Task: estimate the a collision-limit estimate on CCSD(T)//PBE0-D3(BJ) result for the gas-phase reaction TiEtCl3 → TiEtCl2 + Cl (remark: not checked against measurements).
Answer: log10 of an upper bound on the high-pressure rate constant in s⁻¹ at 200 °C -28.6, log10 of an upper bound on the high-pressure rate constant in s⁻¹ at 300 °C -20.6 and log10 of an upper bound on the high-pressure rate constant in s⁻¹ at 400 °C -15.0